{"compound": "S segregant at the N-terminated Cu(111)/WC-type TaN(0001) coincidence interface", "system": "A = 0.66 nm² per solute, coincidence lattice of 4:3 surface meshes, azimuthal rotation 30°, TaN strained by -0.6% and -0.6%", "method": "RPBE", "remark": "the same calculation in r2SCAN missed its lab check; an idealized interface, with no sites tried inside the TaN; the fracture surfaces are metastable", "Rice-Wang change in the work of separation per solute atom (negative if embrittling) (solute on the TaN fracture surface) [eV]": -2.35}
{"compound": "rutile (titania)", "system": "Au substituting for Ti (Au_Ti), each chemical potential set to the energy per atom of the pure element", "method": "rev-vdW-DF2 with HSE06 band edges", "remark": "not checked against measurements", "formation energy with Fermi level in mid gap [eV]": 10.42, "most stable charge with Fermi level in mid gap [e]": -1}
{"compound": "amorphous hydrogenated silicon-rich nitride (SiN:H) with 13 atomic percent hydrogen (simulation cell Si52N56H16)", "system": "reaction Si-N + HF → Si-F + H-N of one molecule with one Si-N bond, one 1.75 Å Si–N linkage selected for low TS energy, attack at the Si center bearing 3 N and 1 Si, leaving N bridging 3 Si at 113° and 116° to the linkage", "method": "r²SCAN+rVV10", "remark": "not checked against measurements; the glass is a bond-switching model", "energy of the molecule beside the bond before it reacts (relative to the free gas and the empty glass) [eV]": -0.80}
{"compound": "surface step CH2C(C)C(CH)CH2* + O* → CH2C(C)C(C)CH2* + OH* on the (10-15) face of ruthenium", "method": "r²SCAN+rVV10//rev-vdW-DF2", "remark": "the same calculation in rev-vdW-DF2 missed its lab check", "activation barrier from the separately adsorbed reactants [eV]": 1.54}
{"compound": "slab model of the antipolar orthorhombic Pbca HfO2 (100) surface (free-standing, 6 cation layers)", "system": "indices for (a, b, c) = (10.0, 5.2, 5.0) Å, 2 NH3(ads) per 26 Å² on each side", "method": "r²SCAN on r²SCAN+rVV10 geometries", "remark": "not checked against measurements", "surface energy (mean of both faces, relative to the crystal and free NH3 at 0 K) [J/m2]": 0.74, "energy relative to the bulk monoclinic (P21/c) phase and free NH3 at 0 K [meV per cation]": 245.7, "energy of the crystal that it was cut from relative to the bulk monoclinic (P21/c) phase [meV per cation]": 44.1, "energy change from the bare film (per NH3 taken up, negative if favorable) [eV]": -1.128}
{"compound": "W/o-Hf0.5Zr0.5O2/W stack in short circuit ((001)-oriented Pca2_1 film, (110)-oriented metal)", "system": "8-cation-plane ordered alloy film, W (bcc) strained to match, abrupt contacts, up-polarized single-domain state, P vs. cubic fluorite, top contact with 1/2 added O per terminal cation", "method": "RPBE on r²SCAN+rVV10 geometries", "remark": "not checked against measurements; includes any change in the interface's reconstruction", "energy change from the stoichiometric interface (relative to O2 at 0 K, uncorrected) [eV per O added]": -3.39}
{"compound": "electron-impact ion-pair formation from gas-phase YF3 giving YF2⁺ and F⁻", "method": "PBE0-D3(BJ)//ωB97X-D3(BJ)", "remark": "not checked against measurements", "thermochemical threshold energy at 0 K [eV]": 9.78}
{"compound": "fluorite-type CoSi2", "space_group": "Fm-3m", "system": "Cu on Co's site", "method": "RPBE", "remark": "not checked against measurements", "isotropic principal value of the elastic dipole (positive if it expands the crystal) [eV]": 3.9}
{"compound": "InGaZnO4 in the amorphous phase", "system": "Ga atom (neighbours O at 1.79, 1.83, 1.83 and 1.89 Å; nearest metal Ga at 3.08 Å; 3.79 Å from the defect) at interstitial H (charge +1; as a hydroxyl; nearest metals Ga at 2.4 Å, Zn at 2.5 Å, In at 2.7 Å, Ga at 2.8 Å and In at 3.1 Å)", "method": "LAK ΔSCF on r²SCAN geometries", "remark": "not checked against measurements; a learned potential made the glass; without the cell's charged background, about 0.2 eV higher per unit of positive charge", "core-level Ga 2p binding-energy shift (relative to its element's mean in the defect-free film) [eV]": 0.24}
{"compound": "amorphous mixed oxide of indium, gallium and zinc in the atomic proportions 4:1:1", "system": "Zn atom (bonded to 5 O; to 4 O without the defect; 3.11 Å from the defect) at interstitial H (charge -1; as H on metal; nearest metals In at 1.8 Å, In at 1.9 Å, Zn at 3.1 Å, In at 3.3 Å and Ga at 3.3 Å)", "method": "LAK on r²SCAN geometries", "remark": "such values missed their lab check; a learned potential made the glass; usually not the lowest form at this charge", "quadrupole coupling C_Q of ⁶⁷Zn [MHz]": 34.5}
{"compound": "Ga_i in amorphous AlN", "system": "q = +1 e, averaged over the simulation cells", "method": "r²SCAN", "remark": "not checked against measurements; a learned potential made the glass; charge or spin leaves the guest in some cells; a lower path may be missing", "barrier to migrate 10 Å from its lowest site [eV]": 3.64}
{"compound": "amorphous SiO2 with a surface OH concentration of 4.1 per nm²", "system": "reaction O-H* + (O)2Si(OEt)2* → (O)3Si(OEt)* + EtOH (later ligand exchange; following O-H* + Si(OEt)4 → O-Si(OEt)3* + EtOH and then O-H* + O-Si(OEt)3* → (O)2Si(OEt)2* + EtOH; the grafted Si is bonded to two O of the surface), 1.45 nm² supercell", "method": "RPBE//r²SCAN+rVV10", "remark": "not checked against measurements; one patch of a glass that a learned potential made", "reaction energy (to the separated products, at the best site found) [eV]": 1.04}